DFT results

Compound & Space group & Case & Theory & Remark & Result & experiment \\
\hline
Sr2TmTaO6 & Imm2 & gap: G0W0, wavelength: 193, thickness: 500 & an independent-particle absorption spectrum (r2SCAN, shifted to G0W0's gap) & 4f levels left out & calculated height of the onset of absorption above the band gap 0.37 eV; refractive index at 193 nm 2.56; birefringence at 193 nm 0.017 & - \\
(110)-oriented cubic Sc₂InAl surface & Fm3̄m, no. 225 & - & r2SCAN & - & work function 3.8 eV & - \\
BeAs2 & I4122 & - & r2SCAN & - & volume 18 Å³/atom & - \\
Rb2SnO2 & P212121 & - & HSEsol & - & electronic permittivity 3.49; lowest optical vibration at Γ 31 cm⁻¹; highest vibration at Γ, with the longitudinal shift 651 cm⁻¹ & - \\
orthorhombic Rb₂AgNbSe₄ & Fddd, no. 70 & - & r2SCAN, without spin-orbit coupling, over all directions & - & electron effective mass 2.88 m_e & - \\
tetragonal La₂Ni₄ZnGe₃ & P4̄m2, no. 115 & - & r2SCAN & - & formation energy -0.6 eV/atom & - \\
rock-salt PbSe & Fm-3m & - & r2SCAN+rVV10, quasi-harmonic to first order & - & thermal pressure coefficient at 300 K by r2SCAN 3.28 MPa/K; mean Grüneisen parameter at 300 K by r2SCAN 2.33; mean linear thermal expansion at 300 K by r2SCAN 20.4 10⁻⁶/K & Grüneisen parameter 1.65 (NaCl type), linear thermal expansion coefficient 19.4 10⁻⁶/K (cubic, 300 K) \\
orthorhombic ScMoO₄ & Pbcn, no. 60 & - & r2SCAN+U with independent particles and r2SCAN+U's gap, at long wavelengths & - & long-wave birefringence by independent particles 0.160; long-wave refractive index by independent particles 2.60 & - \\
BaTe3 & P-421m & (210) surface & r2SCAN & - & surface energy 0.3 J/m2 & - \\
monoclinic ZnAuGaSe₃ & Cm, no. 8 & - & HSE06 & - & complexity factor of the electrons in HSE06 0.9; electron mass in HSE06, in the lightest direction 0.07 mₑ; electron mass in HSE06, in the heaviest direction 0.10 mₑ; least vertical distance from the electrons' band to the next, near its edge, in HSE06 2.09 eV; assured complexity factor of the electrons in HSE06 0.9; assured density-of-states mass of the electrons in HSE06 0.08 mₑ & - \\
DyMg5Bi4 & P-3m1 & - & r2SCAN & - & density 6.52 g/cm³; energy above competing phases 49 meV/atom; states at Fermi level 0.27 per eV per atom & - \\
zinc-blende ZnSe & F4̄3m, no. 216 & - & r2SCAN+rVV10 & - & formation energy -0.8 eV/atom & formation enthalpy -157.8 kJ/mol (α, 298.15 K, second-law evaluation, uncertainty 13, torsion-effusion vapour pressure) \\